Computed values

Crystal & Symmetry & System & Theory & Remark & Result \\
\hline
SiH3F adsorbed on Si-terminated NiSi2(111) & - & - & detailed balance with unit sticking on r²SCAN+rVV10//rev-vdW-DF2 & the same calculation in rev-vdW-DF2 missed its lab check on binding energies & log10(k$_d$/s⁻¹) for desorption at 200 °C 12.6; log10(k$_d$/s⁻¹) for desorption at 300 °C 12.9; log10(k$_d$/s⁻¹) for desorption at 400 °C 13.1 \\
the gas-phase dissociative electron attachment e⁻ + GeH2(NH3) → GeH(NH3)⁻ (as loosely held pieces) + H & - & - & r²SCAN-D4//ωB97X-D3(BJ) & not checked against measurements & thermodynamic threshold energy at 0 K 2.30 eV \\
O vacancy near the amorphous Al$_2$O$_3$/amorphous InGaZnO$_4$ interface & - & 2.5 Å into the amorphous InGaZnO4 from interface 2, total charge +2, reaction: H in the O vacancy + H on a nearby anion → the vacancy + H2 & r²SCAN & one path at one site in one model; an end point may not be fully relaxed; the reactants have a lower arrangement; only H's modes are counted; not checked against measurements & ΔE$_{ZPE}$‡ (forward, H) -0.096 eV; ZPE correction to E$_a$,fwd with D in place of H -0.068 eV; zero-point energy correction to the reverse barrier for hydrogen 0.000 eV; ΔZPE‡_rev (D) 0.000 eV; ZPE correction to ΔE$_{rxn}$ with ordinary hydrogen (protium) -0.096 eV; ΔZPE of reaction for D -0.068 eV \\
decomposition of surface-bound RuH(PF$_3$)$_4$ to RuH(PF$_3$)$_3$* and PF$_3$* on Ru/Si-terminated CsCl-type RuSi (110) & - & - & harmonic transition-state theory on rev-vdW-DF2 & this method missed its lab check on barriers; no saddle was found on the path & log10 of the forward rate constant in s⁻¹ at 200 °C 11.5; log10 of the forward rate constant in s⁻¹ at 300 °C 11.9; log10 of the forward rate constant in s⁻¹ at 400 °C 12.2; log10 of the reverse rate coefficient in s⁻¹ per surface site at 300 °C, for unit coverages of the reacting species -8.9 \\
CHC* dissociation to C2* and H* on the Co/Si-terminated CoSi(100) surface with 13.7 preadsorbed Si atoms per nm² & - & periodic surface cell of 1.17 square nanometres & harmonic transition-state theory on optB88-vdW//rev-vdW-DF2 & the same calculation in rev-vdW-DF2 missed its lab check on clean surfaces' barriers & log10 of the forward rate constant in s⁻¹ at 200 °C -5.8; log10 of the forward rate constant in s⁻¹ at 300 °C -2.5; log10 of the forward rate constant in s⁻¹ at 400 °C -0.1 \\
an isolated pair of neutral I and Lu atoms & - & lowest electronic state found, spin-unrestricted & scalar-relativistic ωB97M-V & unlike r2SCAN's & net number of unpaired spins at a separation of 0.4 Å 2; net number of unpaired spins at a separation of 1 Å 0.00; net number of unpaired spins at a separation of 1.2 Å 2; net number of unpaired spins at a separation of 1.3 Å 2; net number of unpaired spins at a separation of 1.6 Å 0.00 \\
cyclo[C(CH(CH3)2)CHCH2C(CH3)CHCH] adsorbed on Ru(0001) & - & - & rev-vdW-DF2 & - & sum of net atomic Bader charges over the adsorbate -0.33 e; ΔΦ upon adsorption (1 adsorbate per 1.59 nm²) -0.97 eV; highest-frequency harmonic mode of the adsorbate 3086 1/cm \\
single GeS sheet adopting the SnS crystal structure & - & in a form with no polar shift, on its own relaxed lattice & r²SCAN+rVV10 & not checked against measurements & total-energy difference E − E(polar) 250.13 meV per 4-atom cell \\
Ga dangling bond (backed by three N) with Si in place of the Ga near the interface of SiO2 on the polar faces of Al0.25Ga0.75N & - & within Al$_{0.25}$Ga$_{0.75}$N at 0.6 Å from interface 1, formed by SiO$_2$ and the metal-polar (0001) surface of Al$_{0.25}$Ga$_{0.75}$N & HSE06 & one site in one model & total spin magnetisation in charge state 0 0.00 μB; shortest bond length of the Si atom, to N, charge state 0 1.894 Å; intrinsic atomic orbital (IAO) partial charge of Si in charge state 0 0.71 e \\
gas-phase insertion Si(CH3)3(N(CH3)2) + SiF2 → CH3N(CH3)Si(CH3)2SiF2CH3 & - & - & PW6B95-D3(BJ)//ωB97X-D3(BJ) & - & Δ$_r$H(298 K) -133.4 kJ/mol \\
capture of a free electron by vapor-phase RuBr$_2$(CO)$_2$ with dissociation to RuBr$_2$(CO)⁻ + CO & - & - & ωB97M-V//ωB97X-D3(BJ) & not checked against measurements & thermodynamic threshold energy at 0 K -1.75 eV \\
Al(111)/w-Al$_{0.67}$Sc$_{0.33}$N(0001)/Al(111) capacitor in short circuit & - & 8 cation planes thick, ordered alloy with zigzag chains of the rarer cation, fcc Al strained to fit the film, abrupt single-domain model, with 1/3 N removed and 1/3 O added for each outermost cation at its top interface, polarized away from the top interface, planes counted from the interface that the polarization points away from & r²SCAN+rVV10 & not checked against measurements & DOS(E$_F$) of cation plane 7 0.0062 per eV per cation; DOS(E$_F$) of cation plane 8 0.044 per eV per cation \\
gas-phase dissociative electron attachment e⁻ + SnMe3Ph → SnMe3⁻ + Ph & - & - & r²SCAN-D4//ωB97X-D3(BJ) & not checked against measurements & thermodynamic threshold energy at 0 K 1.58 eV \\
the reaction RhCp(CO)2* → Rh(CO)2* + (Cp)* on Rh(111) precovered with 10.2 O per nm² & - & 1.57 nm² cell & RPBE//rev-vdW-DF2 & the barrier may be far too high, as the path may not begin at the reactant's lowest pose; DFT didn't follow the whole path; the clean surface's value is doubtful; it binds differently on the clean surface & difference in gas-referenced transition-state energy between the covered and clean surfaces (covered − clean) 4.18 eV \\
WSi$_2$ (tungsten disilicide) & I4/mmm, no. 139 & C11b structure, uniaxial tension along [110], all other stress components relaxed & r²SCAN & past the first instability in r2SCAN & lateral strain ε$_{lat}$ normal to the plane containing the load axis and [001] at 12.5% longitudinal tensile strain -1.2 %; lateral strain ε$_{lat}$ normal to the plane containing the load axis and [001] at 15% longitudinal tensile strain -1.5 %; lateral strain ε$_{lat}$ normal to the plane containing the load axis and [001] at 17.5% longitudinal tensile strain -1.6 %; lateral strain ε$_{lat}$ normal to the plane containing the load axis and [001] at 20% longitudinal tensile strain -2.0 %; lateral strain ε$_{lat}$ normal to the plane containing the load axis and [001] at 22.5% longitudinal tensile strain -2.1 %; lateral strain ε$_{lat}$ normal to the plane containing the load axis and [001] at 25% longitudinal tensile strain -2.3 % \\
gaseous AlF3(SMe2) & - & - & PBE0-D3(BJ) & - & molecular dipole moment 6.06 D; ε$_{HOMO}$ -8.76 eV; calculated H-L gap 8.18 eV; ZPVE 225.0 kJ/mol; standard molar entropy at 298 K 414 J/(mol K); harmonic wavenumber of the most intense infrared absorption 380 1/cm \\
Pd (palladium) & - & - & optB88-vdW//rev-vdW-DF2 & only collinear orders in a small cell were searched & net magnetic moment per f.u. 0.22 μB; largest atomic magnetic moment 0.22 μB \\
zinc-blende GeSi & F-43m & Bi on Si's site, ordered model, charge +1 & r²SCAN & - & onsite force constant Φ$_{ii}$ of the bismuth atom along any direction 11.5 eV/Å² \\
GaAl$_7$N$_8$ & Cm, no. 8 & tungsten interstitial, chemically ordered alloy & DD-RSH-CAM & a lower state may be missing; this method missed its lab check on levels & E$_{ZPL}$ (electron capture, initial charge +3) 3.20 eV; d$_{FC}$ (electron capture, initial charge state +3) 0.72 eV; mean phonon energy ħω for electron capture at q = +3 75 meV; classical energy barrier to non-radiative electron capture by the defect in charge state +3 2.13 eV; peak photon energy emitted if electron capture by the +3 charge state is radiative 2.48 eV; emission linewidth at 300 K for electron capture by the +3 charge state 0.58 eV \\
SiF$_3$I* on Si-terminated TaSi$_2$(10$\bar{1}$2) & - & - & rev-vdW-DF2 & - & longest F-Si bond length in the adsorbate 1.59 Å; d_Si–I of the adsorbed species 2.41 Å \\
MgO & Fm-3m & C on Mg's site, charge +2, C relaxed off the site, no free-carrier scattering & r²SCAN + T-matrix and Boltzmann transport & this method missed its lab check on dopants that give free carriers; the defect's scattering is probably a little low & lattice heat conductivity for 1 × 10¹⁷ defects per cubic centimetre at 300 K 53.7 W m-1 K-1; lattice component of the thermal conductivity at 300 K with 1 × 10¹⁸ defects per cm³ 53.4 W m-1 K-1; lattice heat conductivity for 1 × 10¹⁹ defects per cubic centimeter at 300 K 50.6 W m-1 K-1; phononic thermal conductivity at 300 K with 1 × 10²⁰ defects per cubic centimeter 35.9 W m-1 K-1; 300 K lattice thermal conductivity at a defect density of 1E21 cm-3 15.7 W m-1 K-1 \\
B2 adsorbate on the silicon-terminated (112) face of tetragonal-phase MoSi$_2$ & - & - & r²SCAN+rVV10//rev-vdW-DF2 & the same calculation in rev-vdW-DF2 missed its lab check & formation energy with BH$_3$(g) and H$_2$(g) as reference states -1.05 eV \\
Si2N2O & - & recoiling O atom, sinoite structure, axes c < b < a, bonded to 2 Si, 200-atom cell at 0 K, kicked along [0.34 -0.12 -1], 70° from pointing at a bonded neighbour, on a line that passes 0.9 Å from the N atom 3.4 Å ahead & r²SCAN molecular dynamics & this method missed its lab check in oxides & TDE for any surviving defect 10.4 eV; threshold displacement energy for Frenkel pair formation (not necessarily involving the struck atom) 10.4 eV \\
the gas-phase dissociative electron attachment e⁻ + tBuCHO → tBu + HCO⁻ & - & parent molecule: 2,2-dimethylpropanal & PBE0-D3(BJ)//ωB97X-D3(BJ) & not checked against measurements & thermodynamic threshold energy at 0 K 3.03 eV \\
gas-phase reaction IrBr3 + NH3 → IrBr2(NH2) + HBr & - & - & transition-state theory on ωB97M-V//PBE0-D3(BJ) & not checked against measurements; a ground state's spin is unsure; the products need a change of spin; the barrier from the reactants' complex may be much higher & log10 of the pseudo-first-order rate coefficient (s⁻¹) at 200 °C under 100 Pa of the co-reactant 0.1; log10 of the pseudo-first-order rate coefficient (s⁻¹) at 300 °C under 100 Pa of the co-reactant 0.6; log10 of the pseudo-first-order rate coefficient (s⁻¹) at 400 °C under 100 Pa of the co-reactant 1.0 \\
water-solvated [Co(H$_3$SiO$_4$)$_2$(H$_2$O)$_4$] complex & - & octahedral, quartet, ligand bound by 2 O, protonated at O ×6; ligand, in any protonation state: silicate & B3LYP-D4/C-PCM with no outer waters & - & r(O–H) for the most positive H 0.971 Å; ZPVE 512.4 kJ/mol; co-ordination number of the cobalt centre 6 \\
a-AlN & - & reaction Al-N + H2 → Al-H + H-N of one molecule with one Al-N bond, averaged over 3 representative bonds & r²SCAN on r²SCAN+rVV10 geometries & the same calculation in r2SCAN+rVV10 missed its lab check on reaction energies; a learned potential made the glass; the search is unsure in glasses with a metal; many such bonds gave no path; at some sites the attacked bond doesn't fully break; at some sites it includes a lasting rearrangement of the glass & E(product) − E(empty glass) − E(free molecule) 1.12 eV \\
splitting of Ti(C$_2$H$_4$)Br$_3$* into TiBr$_3$* and C$_2$H$_4$* on the Al$_3$Ti(110) surface with aluminum as the outermost layer & - & - & rev-vdW-DF2 & this method missed its lab check & activation barrier relative to the adsorbed reactant 0.53 eV \\
neodymium-doped HfO$_2$ in the polar Pca2_1 phase, Nd on 6.25% of cation sites with compensating V_O on 1.56% of O sites & - & σ = 0, one Hf$_{30}$Nd$_2$O$_{63}$ SQS supercell, coherent polarization reversal with polar/spacer layer exchange & HSE06 on r²SCAN+rVV10 geometries & another path to the same state is lower; 4f levels left out & calculated energy band gap (at the transition state) 5.08 eV \\
hydroxylated monoclinic HfO2(-111), with 2.3 terminal OH and 2.3 bridging OH per nm² & - & C atom (bonded to 3 H and C; one of 3 alike) of intact adsorbed NEt3, coverage 0.76 per nm² & r²SCAN on r²SCAN+rVV10 geometries & - & ground-state partial charge on C from Bader analysis 0.00 e; Bader atomic charge q(C) in the core-hole final state, hole charge counted -1.11 e; Bader electron gain ΔN of the adsorbate in response to core ionization (overestimates the transferred charge) 0.10; range of initial-state C 1s core-level shifts among like atoms (max − min) 0.17 eV \\
the gas-phase ion-pair formation e⁻ + GaH(OEt) → Ga(OEt)⁺ + H⁻ + e⁻ & - & - & PBE0-D3(BJ)//ωB97X-D3(BJ) & not checked against measurements & thermodynamic threshold energy at 0 K 9.17 eV \\
O vacancy near the interface of monoclinic ZrO$_2$(001) on amorphous SiO$_2$ & - & 0.6 Å from interface 1 in a-SiO$_2$, coordinated by 1 Si and 1 Zr & HSE06 & one site in one model & total spin magnetisation in charge state -2 0.00 μB; shortest distance between neighboring atoms across the vacancy, Si-Zr, charge state -2 2.83 Å; largest atomic Hirshfeld spin population, on Zr, charge state -2 0.29 μB \\